Simulation summary

chlorine transfer to the surface (WCl5* → WCl4* + Cl*) on tetragonal WSi2(112) with Si termination and an initial Cl adatom density of 6.4 nm⁻², 1.24 nm² cell by rev-vdW-DF2 (remark: the layer has a lower arrangement that the search missed; the saddle has no imaginary mode on a rigid slab; the surface itself rearranges; the layer rearranges into a lower form than its reference; may include a further rebuilding of the surface) -> TS W···Cl distance (bond cleavage) 3.26 Å, net charge on the adsorbate at the saddle point (Bader partitioning) -1.08 e, ΔZPE‡ (forward) 0.01 eV